First-principles data

r²SCAN+rVV10 on r²SCAN geometries gives an extra Cu atom in amorphous Si2N2O (charge -1, Fermi level at mid-gap, mean over cells' lowest sites) (remark: not checked against measurements; a learned potential made the glass; the guest binds to a flaw of the glass in some cells) a formation energy in the Cu-rich limit (bulk Cu reference) of 1.76 eV and a solution energy (atomic Cu reference) of -2.38 eV.

scalar-relativistic LDA predicts that an isolated neutral I–Hf atom pair (lowest electronic state found, head-on collision, vs. center-of-mass energy) (remark: not checked against measurements) has a r_min(E = 300 eV) of 0.994 Å, a r_min(E = 1000 eV) of 0.742 Å and a r_min(E = 3000 eV) of 0.548 Å.

optB88-vdW//rev-vdW-DF2 gives CH2CHCHC adsorption on Ru/Si-terminated CsCl-type RuSi(110) (remark: the same calculation in rev-vdW-DF2 missed its lab check) a ΔE_form (ref. CH4(g) and H2(g)) of 4.37 eV.

r²SCAN+rVV10 gives monoclinic (P21/c) ZrO2 with Gd on 3.12% of the cation sites and Ta on 3.12% of the cation sites (stress-free, one quasi-random Zr30GdTaO64 cell) a Gd effective coordination number of 6.8, an average first-shell bond length of Gd of 2.281 Å, a Zr effective coordination number of 6.7, an average first-shell bond length of Zr of 2.143 Å, a Ta effective coordination number of 6.6 and an average first-shell bond length of Ta of 2.046 Å.